r2SCAN+rVV10 gives P6/mmm MgB2(10-10) on I4/mcm Co2B(110) a work of separation of 5.29 J/m², a shortest film–substrate distance of 1.93 Å and a contact potential difference (CPD) of -0.0753 eV.
r2SCAN+rVV10 gives the Mo₃Ge(100)/MgAu(100) interface a work of separation of 2.86 J/m², a shortest film–substrate distance of 2.57 Å and a contact potential difference (CPD) of -0.725 eV.
r2SCAN+rVV10 predicts that the Mg(0001)/rhombohedral InSe(0001) interface (remark: this method failed a lab check: work of separation) has a work of separation of 0.303 J/m².
r2SCAN+rVV10 predicts that the NiSi₂(110)/BaAg₂(112) interface has a work of separation of 1.55 J/m², a shortest film–substrate distance of 2.56 Å and a contact potential difference (CPD) of 1.76 eV.
r2SCAN+rVV10 predicts that P6/mmm ZrB2(0001) on P63/mmc Co(0001) has a work of separation of 5.28 J/m², a shortest film–substrate distance of 2.03 Å and a contact potential difference (CPD) of 1.05 eV.
r2SCAN+rVV10 predicts that the CdP₂(100)/GaAs(110) interface has a work of separation of 0.904 J/m², a shortest film–substrate distance of 2.43 Å and an interface dipole of -0.609 eV.
r2SCAN+rVV10 predicts that the Be(101̄1)/Ca₄As₂O(101) interface, lattice match 3 (remark: this method failed a lab check: work of separation) has a work of separation of 1.46 J/m².
r2SCAN+rVV10 predicts that the Cu₂O(111)/MgAl₂C₂(0001) interface has a work of separation of 1.81 J/m², a shortest film–substrate distance of 1.86 Å and an interface dipole of 0.772 eV.
r2SCAN+rVV10 predicts that the cubic HfO₂(111)/Bi₂Te₂S(0001) interface has a work of separation of 0.386 J/m², a shortest film–substrate distance of 2.95 Å and an interface dipole of 0.216 eV.
r2SCAN+rVV10 gives the SrSn(010)/Li₂CN₂(100) interface, lattice match 2 (remark: this method failed a lab check: work of separation) a work of separation of 0.398 J/m².
r2SCAN+rVV10 gives the TiSi₂(001) (Cmcm)/SrZn₂As₂(101̄1) interface (remark: this method failed a lab check: work of separation) a work of separation of 1.02 J/m².
r2SCAN+rVV10 gives the Bi₂SiO₅(100)/tetragonal ZrO₂(100) interface a work of separation of 1.81 J/m², a shortest film–substrate distance of 2.09 Å and an interface dipole of 1.90 eV.
r2SCAN+rVV10 gives the K₂PdCl₆(110)/Ge(110) interface, lattice match 2 a work of separation of 1.28 J/m², a shortest film–substrate distance of 2.25 Å and an interface dipole of 1.36 eV.
r2SCAN+rVV10 predicts that the tetragonal GeO₂(100)/tetragonal ZrO₂(100) interface has a work of separation of 1.27 J/m², a shortest film–substrate distance of 1.78 Å and an interface dipole of 2.21 eV.
r2SCAN+rVV10 predicts that Pbca HfO2(010) on C2/c BiVO4(010) has a work of separation of 2.43 J/m², a shortest film–substrate distance of 2.13 Å and an interface dipole of -0.256 eV.
r2SCAN+rVV10 predicts that the Ti₂O(0001)/Ca₂AsI(0001) interface (remark: this method failed a lab check: work of separation) has a work of separation of 0.914 J/m².
r2SCAN+rVV10 predicts that R-3m KBiS2(10-11) on Fd-3m Si(110), fit 4 has a work of separation of 1.20 J/m², a shortest film–substrate distance of 2.06 Å and an interface dipole of -1.38 eV.
r2SCAN+rVV10 gives P21/c HfO2(111) on I4/mmm XeF2(101) a work of separation of 0.618 J/m², a shortest film–substrate distance of 2.32 Å and an interface dipole of 0.738 eV.
r2SCAN+rVV10 predicts that F-43m ZnSe(100) on I-42m Cu2HgGeS4(001) has a work of separation of 1.10 J/m², a shortest film–substrate distance of 2.38 Å and an interface dipole of 0.638 eV.
r2SCAN+rVV10 predicts that the SrTiO₃(110)/Mg₂Si(111) interface has a work of separation of 0.941 J/m², a shortest film–substrate distance of 1.95 Å and an interface dipole of 0.550 eV.
r2SCAN+rVV10 predicts that the VTc(110)/Ni₃S₂(101̄1) interface has a work of separation of 3.23 J/m², a shortest film–substrate distance of 2.30 Å and a contact potential difference (CPD) of 0.219 eV.
r2SCAN+rVV10 predicts that the cubic GeTe(100)/TiO₂(100) (P4₂/mnm) interface has a work of separation of 0.292 J/m², a shortest film–substrate distance of 2.00 Å and an interface dipole of -0.864 eV.
r2SCAN+rVV10 gives the In(101)/β-W(110) interface, lattice match 4 a work of separation of 3.17 J/m², a shortest film–substrate distance of 2.78 Å and a contact potential difference (CPD) of -0.828 eV.
r2SCAN+rVV10 predicts that the InP(110)/SrZrN₂(101̄4) interface has a work of separation of 0.723 J/m², a shortest film–substrate distance of 2.20 Å and an interface dipole of 1.72 eV.
r2SCAN+rVV10 gives the La₄O₄Se₃(100)/Bi₂O₂Te(101) interface a work of separation of 0.685 J/m², a shortest film–substrate distance of 2.49 Å and an interface dipole of 0.120 eV.
r2SCAN+rVV10 gives Pt(111) on a B-type pentoxide-structured Nb₂O₅(111) substrate (remark: this method failed a lab check: a work of adhesion's change between two substrates) a work of separation of 0.990 J/m², a work of adhesion (capped at twice the metal surface energy) of 0.986 J/m² and a contact angle (CA) of 122 °.
r2SCAN+rVV10 gives the SrHCl(001)/Ge(110) interface, lattice match 4 a work of separation of 0.290 J/m², a shortest film–substrate distance of 2.79 Å and an interface dipole of -0.287 eV.
r2SCAN+rVV10 gives I41/amd TbVO4(100) on P63mc CdSe(10-10) a work of separation of 0.336 J/m², a shortest film–substrate distance of 2.39 Å and an interface dipole of -0.640 eV.
r2SCAN+rVV10 predicts that P6/mmm SrAg5(0001) on P4bm Ba2TiSi2O8(100) (remark: this method failed a lab check: work of separation) has a work of separation of 0.775 J/m².
r2SCAN+rVV10 gives the Ge₂ON₂(110)/Ar(110) interface a work of separation of 0.102 J/m², a shortest film–substrate distance of 3.20 Å and an interface dipole of 0.235 eV.
r2SCAN+rVV10 gives Au(111) on a rock salt-structured CaO(001) substrate (remark: this method failed a lab check: a work of adhesion's change between two substrates) a work of separation of 0.870 J/m², a work of adhesion (capped at twice the metal surface energy) of 0.867 J/m² and a contact angle (CA) of 107 °.
r2SCAN+rVV10 gives the HfGe₂(010)/MgTi₂O₅(001) interface (remark: this method failed a lab check: work of separation) a work of separation of 1.64 J/m².